Simulation summary

compound; space group; functional; effective mass of electrons [mₑ]
Mg₂InAsN₄; #31; r2SCAN; 0.23
Al(SO4)F; P-1; r2SCAN+rVV10; 0.54
ZnHfF₆; #148; r2SCAN+rVV10; 0.58
Mg₅CdS₆; #157; r2SCAN, without spin-orbit coupling, over all directions; 0.29
AgCuAl₂O₄; #187; r2SCAN, without spin-orbit coupling, over all directions; 0.88